Simulation summary

formula & symmetry & system & theory & remark & ¹⁷O A$_{iso}$ [MHz] & axial component of the ¹⁷O hyperfine tensor, (A∥ − A$_{iso}$)/2 [MHz] & ¹⁷O quadrupolar coupling constant C$_{Q}$ [MHz] & EFG asymmetry parameter η & spin density integrated over the atom's Voronoi cell [electrons] & s-orbital spin population in the atom's PAW sphere [electrons] \\
\hline
monoclinic hafnium oxide & P2$_{1}$/c, #14 & substitutional niobium impurity at the hafnium site next to a vacancy on the oxygen sublattice, charge -3, spin 1, on the O site with 3 Hf at a mean 2.08 Å, about C1 symmetry, nucleus: O with 2 Hf at 1.98 to 2.05 Å and 1 Nb at 2.17 Å, 2.17 Å from the atom with the most spin & DFT-HSE06 & the ground state is unsure & 3.13 & 0.98 & -1.34 & 0.59 & 0.055 & -0.001 \\